DFT results

Within WC, Al₃Ni₄MgCa₂ in P4̄m2 is found to have a density of electronic states g(E) within roughly 0.2 eV on either side of the Fermi level of 0.577 states/eV per atom.

CaTl2Bi2 in P63/mmc was studied in DFT (PBEsol), where its density of electronic states g(E) within roughly 0.2 eV on either side of the Fermi level equals 0.281 states/eV per atom.

Within MS0, Hf₄CN₃ in Cmmm is found to have a density of electronic states g(E) within roughly 0.2 eV on either side of the Fermi level of 0.254 states/eV per atom.

Mn2CuC in R-3m was studied in DFT (PBEsol), where its density of electronic states g(E) within roughly 0.2 eV on either side of the Fermi level equals 0.711 states/eV per atom, its average vF equals 2.972 10⁵ m/s, its spin polarisation in the vicinity of the Fermi level equals -6.98 % and its largest atomic spin magnetic moment equals 2.137 μB.

Within r2SCAN+rVV10, hexagonal close-packed lutetium (+0.75% uniaxial strain along [11-20]) is found to have a density of electronic states g(E) within roughly 0.2 eV on either side of the Fermi level of 1.644 states/eV per atom and an average vF of 3.046 10⁵ m/s.

Si₂CGe in Pmc2₁ (-1.5% biaxial strain in the (100) plane) was studied in AM05, where its density of electronic states g(E) within roughly 0.2 eV on either side of the Fermi level equals 0.064 states/eV per atom, its strain-induced change in total energy equals 5.945 meV/atom and its mean in-plane normal stress in the tension-positive convention equals -4.510 GPa.

Within DFT (PBEsol), ZnNi₄Pt in Cmmm (spins alternating (001) planes) (remark: doubtful) is found to have a density of electronic states g(E) within roughly 0.2 eV on either side of the Fermi level of 1.672 states/eV per atom, a largest atomic spin magnetic moment of 0.000 μB and a spin polarisation in the vicinity of the Fermi level of -53.04 %.

Within DFT (PBEsol), IrLu₅LaSe₂ in Amm2 (on the lattice of LaLu5IrTe2) is found to have a density of electronic states g(E) within roughly 0.2 eV on either side of the Fermi level of 0.788 states/eV per atom.

cobalt(II) telluride (CoTe) in I4/m was studied in DFT-LDA, where its density of electronic states g(E) within roughly 0.2 eV on either side of the Fermi level equals 0.880 states/eV per atom.

Within DFT (PBEsol), Ru₄VSc₃ in R3̄m is found to have a density of electronic states g(E) within roughly 0.2 eV on either side of the Fermi level of 0.578 states/eV per atom.

Within r2SCAN+D3(BJ), PtV2S6 in C2/m (at 1.5 GPa) is found to have a density of electronic states g(E) within roughly 0.2 eV on either side of the Fermi level of 0.167 states/eV per atom.

Ni₂Cu₂RhAl in Imm2 was studied in MVS (remark: doubtful: the average over energy may be far from the value at the Fermi level itself, and can even change the other way), where its density of electronic states g(E) within roughly 0.2 eV on either side of the Fermi level equals 0.779 states/eV per atom.

Y₄GeAsSe₂ in P2/m was studied in DFT (PBEsol), where its density of electronic states g(E) within roughly 0.2 eV on either side of the Fermi level equals 0.234 states/eV per atom.

Within r2SCAN meta-GGA, Ru₃Mo₂W₃ in Pm (at 15 GPa) is found to have a density of electronic states g(E) within roughly 0.2 eV on either side of the Fermi level of 0.905 states/eV per atom.

Within WC, Pt6Se in R-3m is found to have a density of electronic states g(E) within roughly 0.2 eV on either side of the Fermi level of 0.658 states/eV per atom.

Within DFT (PBEsol), Co₂MoCrTi₄ in P4/mmm is found to have a density of electronic states g(E) within roughly 0.2 eV on either side of the Fermi level of 0.958 states/eV per atom, a spin polarisation in the vicinity of the Fermi level of -1.13 %, a G_VRH of 64.36 GPa, a VRH-averaged elastic modulus E of 173.0 GPa, a single-crystal elastic constant C11 of 280.9 GPa and a single-crystal elastic constant C12 of 155.0 GPa.